Computed values

Calculations on YCoO3 (Pnma) with r2SCAN+U yield a one-dimensional r.m.s. amplitude of vibration of yttrium atoms at 298 K of 0.061 angstrom, a one-dimensional r.m.s. amplitude of vibration of cobalt atoms at 298 K of 0.050 angstrom and a one-dimensional r.m.s. amplitude of vibration of oxygen atoms at 298 K of 0.068 angstrom.

Calculations on La3AgSiSe7 (P63) with r2SCAN yield a one-dimensional r.m.s. amplitude of vibration of silver atoms at 298 K of 0.125 angstrom, a one-dimensional r.m.s. amplitude of vibration of lanthanum atoms at 298 K of 0.094 angstrom, a one-dimensional r.m.s. amplitude of vibration of silicon atoms at 298 K of 0.090 angstrom and a one-dimensional r.m.s. amplitude of vibration of selenium atoms at 298 K of 0.097 angstrom.

Calculations on Cs2CuBr4 (Pnma) with r2SCAN+rVV10 yield a one-dimensional r.m.s. amplitude of vibration of cesium atoms at 298 K of 0.199 angstrom, a one-dimensional r.m.s. amplitude of vibration of copper atoms at 298 K of 0.164 angstrom and a one-dimensional r.m.s. amplitude of vibration of bromine atoms at 298 K of 0.212 angstrom.

Calculations on SrPtGe3 (I4mm) with r2SCAN yield a one-dimensional r.m.s. amplitude of vibration of strontium atoms at 298 K of 0.096 angstrom, a one-dimensional r.m.s. amplitude of vibration of platinum atoms at 298 K of 0.078 angstrom and a one-dimensional r.m.s. amplitude of vibration of germanium atoms at 298 K of 0.089 angstrom.